crystal & symmetry & functional & electron DOS mass mde [m_0] & conduction band effective density of states Nc at 300 K [cm^-3] & E_CB2 − E_CB1 [eV] & hole effective mass [m_0] & hole DOS mass mdh [m_0] & VB effective density of states at 300 K [cm^-3] \\
\hline
tetrahydroxydiboron & P2₁/c, No. 14 & r2SCAN+rVV10 & 1.5 & 4.8e+19 & 0.19 & 5.8 & 13 & 1.2e+21 \\